Computed values

Co(iPr-amd) adsorbed on Co/Si-terminated CoSi2(110), iPr-amd: N,N'-diisopropylacetamidinate by r2SCAN+rVV10//rev-vdW-DF2 (remark: the same calculation in rev-vdW-DF2 missed its lab check) → formation energy relative to Co(s), CH4(g), NH3(g) and H2(g) 5.11 eV
an extra Y atom in amorphous W2N, relaxed from the largest voids, mean over sites by PBEsol on r2SCAN geometries (remark: not checked against measurements; a learned potential made the glass; the glass settled further at some sites) → heat of solution relative to bulk Y -1.85 eV
a free-standing (0001) film of 8 cation layers cut from α (corundum, R-3c) Al2O3, indexed on a 4.8 × 4.8 × 13.0 Å cell, with 1 HF taken up on each face per 20 Å² cell by one-shot HSE06 on r2SCAN+rVV10 orbitals and geometries (remark: not checked against measurements; sensitive to the arrangement of H; the k-mesh can miss a band edge) → mean ionization potential (IP) of the top and bottom surfaces 10.39 eV, electron affinity averaged over both surfaces 2.98 eV, calculated band-gap energy (counting any surface states) 7.41 eV
bixbyite In2O3 (Ia-3), Fe on In's site, charge 0, spin 5/2, on the In site with 6 O at a mean 2.19 Å, about C2 symmetry, nucleus: In with 6 O at 2.12 to 2.24 Å, 3.35 Å from the atom with the most spin, mean of 2 alike by DD-PBE0 on HSE06 geometries (remark: the isotropic part lacks core polarization) → A_iso(¹¹⁵In) -1.29 MHz, anisotropic ¹¹⁵In hyperfine interaction constant b (A∥ = a + 2b) 0.45 MHz
the reaction MoOCl4* + Si* → MoOCl3* + SiCl* on Si-terminated Mo5Si3(110) by RPBE//rev-vdW-DF2 → barrier height from the separately adsorbed reactants 0.75 eV
wurtzite GaN (P6_3mc, #186), V_N–Ca_Ga center, overall spin moment 1 μB when the defect charge is +1, 0 μB when it is 0 by DD-r2SCAN → total mass-weighted distortion ΔQ (+1/0) 3.87 amu^½ Å, maximum atomic displacement between charge states +1 and 0 0.29 angstrom
aqueous-phase NH3 attack cleaving the B–O linkage of a B(OH)2-OSi(OH)3 cluster representing borosilicate glass, 3 additional explicit water molecules, 1 M etchant, associative mechanism by ωB97M-V/SMD//B3LYP-D4 (remark: this method missed its lab check) → ΔE‡_elec(gas) contribution to ΔG‡ (25 °C) 31.9 kJ mol⁻¹, continuum solvation contribution to the Gibbs energy of activation at 25 °C -11.5 kJ mol⁻¹, ZPE correction to the activation free energy at 25 °C 16.4 kJ mol⁻¹, thermal enthalpy correction to ΔG‡ (excluding ZPE) at 25 °C -6.3 kJ mol⁻¹, −TΔS contribution to ΔG‡ at 25 °C 66.9 kJ mol⁻¹
amorphous oxide with a metal composition of In:Ga:Zn = 4:1:1, Zn atom (bonded to 5 O; 2.52 Å from the defect) at an O vacancy (charge 0; the missing O was bonded to 2 In, 1 Ga and 1 Zn; nearest metals Ga at 1.3 Å, In at 2.0 Å, In at 2.4 Å, Zn at 2.5 Å and In at 3.5 Å) by r2SCAN (remark: such values missed their lab check; a learned potential made the glass) → ⁶⁷Zn quadrupolar coupling constant C_Q -31.6 MHz, asymmetry η_Q of the quadrupole coupling tensor 0.62
Si-I, C_i–Sb_Si center, charge +2, spin 1/2, about Cs symmetry, nucleus: Si with 4 Si at 2.34 to 2.36 Å, 3.25 Å from the atom with the most spin, mean of 2 alike by r2SCAN on HSE06 geometries (remark: the isotropic part lacks core polarization) → A_iso(²⁹Si) -25.3 MHz, A_dip(²⁹Si) (A∥ = A_iso + 2A_dip) -5.35 MHz
rutile GeO2 (P42/mnm), Sb on Ge's site, charge +1, atom: O with 2 Ge at 1.89 Å and 1 Sb at 1.96 Å, 2.0 Å from the defect by r2SCAN ΔSCF (remark: such values missed their lab check) → O 1s core-electron binding energy shift (ΔCEBE) relative to the pristine lattice 0.76 eV, initial-state component of the oxygen 1s XPS chemical shift, referenced to the defect-free host 0.76 eV, final-state relaxation contribution to the O 1s BE shift from the perfect-lattice value 0.00 eV
wurtzite ZnO with Mg on 50% of the cation sites, with the dopants confined to every second basal plane, stress-free, Zn24Mg24O48 cell, single domain by r2SCAN (remark: not checked against measurements) → e33 1.49 C/m2, e31 -0.60 C/m2, e15 -0.44 C/m2, thin-film piezoelectric stress constant e31,f (clamped) -1.44 C/m2
cubic ZnTe (F-43m, #216), intrinsic stacking fault on (111), electron concentration 2×10²⁰ cm⁻³ by LDA on r2SCAN geometries (remark: not checked against measurements) → fault energy per unit area 24.5 mJ/m²
monoclinic ZnGaInO4 (P2/m, #10), V_Ga–W_In center, Ga and Zn ordered in rows, charge +2, spin 1, on the In site with 6 O at a mean 2.19 Å, about C1 symmetry, nucleus: O with 2 Zn at 1.96 to 1.97 Å and 1 Ga at 2.16 Å, with the most spin by HSE06 → ¹⁷O A_iso -24.6 MHz, anisotropic ¹⁷O hyperfine coupling constant b (A∥ = a + 2b) -64.6 MHz, e²qQ/h for ¹⁷O -14.6 MHz, asymmetry of the EFG tensor 0.10, local spin population from Voronoi analysis 0.888 electrons, spin-up minus spin-down s occupation in the atom's PAW sphere 0.013 electrons
H interstitial in an amorphous Ga-Zn mixed oxide (Ga:Zn = 5:1 by moles of metal), 174-atom model no. 8 by HSE06 + transition-state theory with r2SCAN prefactors (remark: a learned potential made the glass; the activation energy is too high, to judge by measurements) → trap-limited defect diffusivity at 100 °C as log10(D in cm²/s), E_F at the CBM, trapping in charge state -1 -18.7, trap-limited defect diffusivity at 200 °C as log10(D in cm²/s), E_F at the CBM, trapping in charge state -1 -14.9, trap-limited defect diffusivity at 300 °C as log10(D in cm²/s), E_F at the CBM, trapping in charge state -1 -12.4, trap-limited defect diffusivity at 400 °C as log10(D in cm²/s), E_F at the CBM, trapping in charge state -1 -10.7
B3-type AlN with cation-site occupancies of 8.33% Zn and 4.17% Ta, zero pressure, one Al42Zn4Ta2N48 SQS by r2SCAN+rVV10 (remark: the same calculation in HSE06 missed its lab check) → calculated band-gap energy (counting any defect levels) 1.73 eV
amorphous oxide with a metal composition of In:Ga:Zn = 1:1:2, O atom (bonded to 2 In and 2 Zn; 3.62 Å from the defect) at an O vacancy holding two H (charge +2; as one H on metal and a hydroxyl; the missing O was bonded to 3 In and 1 Zn; nearest metals Zn at 1.9 Å, In at 2.0 Å, In at 2.3 Å, In at 2.9 Å and Zn at 3.7 Å) by r2SCAN (remark: such values missed their lab check; a learned potential made the glass) → ¹⁷O quadrupole coupling C_Q (eQV_zz/h) 2.32 MHz, asymmetry η_Q of the quadrupole coupling tensor 0.41
Ir(211) with adsorbed cyclo-C(CH2CH3)CH2CH2CHCH by rev-vdW-DF2 (remark: this method missed its lab check) → formation energy relative to CH4(g) and H2(g) 3.64 eV
the reaction Al(CH3CH(CH2)CH3)2(CH3)* → Al(CH3CH(CH2)CH3)(CH3)* + CH3CH(CH2)CH3* on Al-terminated Al3Ti(110) by RPBE//rev-vdW-DF2 (remark: this method puts whole depositions too far uphill) → reaction energy for separately adsorbed reactants and products -0.57 eV
bare Ag(111) surface, ordered monolayer of the phosphonic acid C10H6F17O3P (R-PO(OH)2 → RPO3H* + ½ H2, R = 1H,1H,2H,2H-perfluorodecyl), 2.32 molecules/nm², 1 per cell by rev-vdW-DF2 (remark: this kind of calculation missed its lab check; such tilts were far too large) → θ_tilt of the chains (vs surface normal) 58 deg
single K atom on freestanding 1H-phase MoSe2 monolayer with two Se vacancies on opposite faces at nearest sites by HSE06+rVV10 on r2SCAN+rVV10 geometries (remark: the same calculation in r2SCAN+rVV10 missed its lab check; the highest hop lies on one face, not in the crossing) → energy of the transition state for crossing the sheet, with the free atom as zero 0.93 eV, energy difference between the penetration transition state and an adatom on the pristine sheet, positive if the transition state is higher 2.51 eV
Ru(CH3C(CH)CHC(CH2)CH3) surface species on the (10-15) facet of Ru by r2SCAN+rVV10//rev-vdW-DF2 (remark: the same calculation in rev-vdW-DF2 missed its lab check) → energy of formation from Ru(s), CH4(g) and H2(g) 4.40 eV
substitutional Br atom in the topmost atomic layer of the stepped Rh(211) surface, structural relaxation displaces bromine from the site by rev-vdW-DF2 (remark: this method missed its lab check on pure metals) → substitution energy of Br for Rh (Br referenced to gas-phase HBr minus ½ H2, Rh to solid Rh) -1.56 eV, solute segregation energy (zero at the corresponding site 4.5 Å deep, negative where this site is more stable) -4.74 eV
the aqueous oxidation of the Si-H bond of SiHF2-H by HO2⁻, 3 further explicit waters, etchant at 1 mol/L, multistep oxidation by ωB97M-V/SMD//B3LYP-D4 (remark: this method missed its lab check; no saddle was found, so a constrained structure stands in for it) → electronic energy of TS1 (Si–O bond formation and H transfer) relative to the separated reactants -16.6 kJ mol⁻¹
hexagonal InN (P6_3mc, #186), I2 stacking fault on (0001), ε_∥ = +2% (biaxial, in-plane, tension positive), repeat distance 51 Å by TASK on r2SCAN geometries (remark: not checked against measurements) → calculated BGN 0.068 eV, ΔE_v relative to the perfect crystal 0.021 eV, conduction band minimum relative to that of the pristine bulk -0.047 eV